Simulation summary

Crystal	Case	Functional	Remark	Thermochemical threshold energy at 0 K [eV]
SiClBrI⁻ formation by electron attachment to gas-phase SiCl<sub>2</sub>BrI with loss of a neutral chlorine atom	-	r2SCAN-D4//ωB97X-D3(BJ)	not checked against measurements	1.43
gas-phase ion-pair formation e⁻ + Ta(vinyl)Cl4 → Ta(vinyl)Cl3⁺ + Cl⁻ + e⁻	-	B2GP-PLYP-D3(BJ)//ωB97X-D3(BJ)	not checked against measurements	7.03
the gas-phase dissociative ionization e⁻ + Hf(NMe2)3(OMe) → Hf(NMe2)2(OMe) + NMe2⁺ + 2 e⁻	-	r2SCAN-D4//ωB97X-D3(BJ)	not checked against measurements; a ground state's spin is unsure; the ion is taken intact, though it has a lower isomer	12.42
dissociative electron attachment to gas-phase SnF(OH)<sub>2</sub> producing SnF(OH)⁻ and OH	-	CCSD(T)//ωB97X-D3(BJ)	not checked against measurements	0.90
F⁻ formation from gas-phase AuF by electron attachment with loss of atomic Au	-	PBE0-D3(BJ)//ωB97X-D3(BJ)	not checked against measurements	-0.33
the gas-phase dissociative ionization e⁻ + Ir(CO)(PH3) → Ir(CO)⁺ + PH3 + 2 e⁻	-	CCSD(T)//ωB97X-D3(BJ)	not checked against measurements	10.45
gas-phase ion-pair formation e⁻ + Ru(allyl)Cl(CO)2 → Ru(allyl)(CO)2⁺ + Cl⁻ + e⁻	-	PBE0-D3(BJ)//ωB97X-D3(BJ)	not checked against measurements	6.82
formation of a rearranged NbH<sub>2</sub>⁺ ion via e⁻ + NbH<sub>3</sub> → NbH<sub>2</sub>⁺ + H + 2e⁻ in the gas phase	-	B2GP-PLYP-D3(BJ)//ωB97X-D3(BJ)	not checked against measurements; a structure keeps a stray imaginary mode	9.69
gas-phase dissociative electron attachment e⁻ + SiCl(NMe2) → Si(NMe2) + Cl⁻	-	ωB97M-V//ωB97X-D3(BJ)	not checked against measurements	1.02
gas-phase dissociative electron attachment e⁻ + LaCl2(NMe2) → LaCl2⁻ + NMe2	-	B2GP-PLYP-D3(BJ)//ωB97X-D3(BJ)	not checked against measurements	2.46
electron-impact fragmentation of AlH<sub>2</sub>(NCO) gas into the cation AlH(NCO)⁺ and the atomic anion H⁻	-	ωB97M-V//ωB97X-D3(BJ)	not checked against measurements	10.04
gas-phase ion-pair formation e⁻ + iPrCpH → C5H5⁻ (SMILES [C]1=CC=CC1) + iPr⁺ + e⁻	parent molecule: 1-isopropylcyclopentadiene	CCSD(T)//ωB97X-D3(BJ)	not checked against measurements	10.66
gas-phase dissociative electron attachment e⁻ + C6H5F → C6H4F⁻ (SMILES Fc1[c]cccc1) + H	parent molecule: fluorobenzene	ωB97M-V//ωB97X-D3(BJ)	not checked against measurements	3.17
the gas-phase dissociative electron attachment e⁻ + SiF3(OAc) → SiF2(OAc)⁻ + F	-	r2SCAN-D4//ωB97X-D3(BJ)	not checked against measurements	4.58
the gas-phase dissociative electron attachment e⁻ + HfH2Cl → HfH2⁻ + Cl	-	B2GP-PLYP-D3(BJ)//ωB97X-D3(BJ)	not checked against measurements; spin-contaminated	5.01
dissociative electron attachment to gas-phase CF<sub>3</sub>SO<sub>3</sub>H producing CF<sub>3</sub>SO<sub>2</sub>⁻ and OH	parent molecule: trifluoromethanesulfonic acid	ωB97M-V//ωB97X-D3(BJ)	not checked against measurements	0.26
gas-phase dissociative electron attachment e⁻ + GeMe3(OMe) → GeMe2(OMe) + CH3⁻	-	ωB97M-V//ωB97X-D3(BJ)	not checked against measurements	3.36
gas-phase dissociative ionization e⁻ + HfCl3(SMe) → HfCl3 + SMe⁺ + 2 e⁻	-	ωB97M-V//ωB97X-D3(BJ)	not checked against measurements	13.05
gas-phase ion-pair formation e⁻ + GeMeI3 → GeI3⁻ + CH3⁺ + e⁻	-	PBE0-D3(BJ)//ωB97X-D3(BJ)	not checked against measurements	9.19
gas-phase dissociative electron attachment e⁻ + WEtCl5 → WEtCl4 + Cl⁻	-	B2GP-PLYP-D3(BJ)//ωB97X-D3(BJ)	not checked against measurements	-1.40
gas-phase dissociative electron attachment e⁻ + MoCpH(CO)2 → MoCpH(CO)⁻ + CO	-	PBE0-D3(BJ)//ωB97X-D3(BJ)	not checked against measurements; a ground state's spin is unsure	0.89
the gas-phase dissociative ionization e⁻ + BHFCl → BHCl⁺ + F + 2 e⁻	-	CCSD(T)//ωB97X-D3(BJ)	not checked against measurements	14.75
gas-phase dissociative electron attachment e⁻ + AsEt → As + C2H5⁻	-	r2SCAN-D4//ωB97X-D3(BJ)	not checked against measurements	2.61
gas-phase OH⁺ formation via e⁻ + Zr(OH)<sub>2</sub> → Zr(OH) + OH⁺ + 2e⁻	-	PBE0-D3(BJ)//ωB97X-D3(BJ)	not checked against measurements; a ground state's spin is unsure	18.46